{"compound": "AlHMe2 adsorbed on bare Ru(0001)", "system": "adsorbed as the whole molecule, 0.99 per square nanometre", "method": "vdW-DF2", "remark": "at best metastable, as a reacted form is lower in r2SCAN+rVV10", "d_min(Al_ads-Ru_surf) [Å]": 2.61}